Computed values

formula; case; method; remark; workfunction [eV]
Au1 Cu1 Mg1 Y1; thin film exposing the (110) face, thickness ~7 Å, Pd replacing the outermost Au atoms; HISS+SOC; doubtful; 3.26